DFT (r2SCAN) gives Y4ScN5 (space group I4/m) a net moment of 0.00 μB per atom.

HSE06 with spin-orbit coupling where it matters, over all directions gives MgZnO2 (space group Pmc21) a mean electron mass of 0.32 electron masses.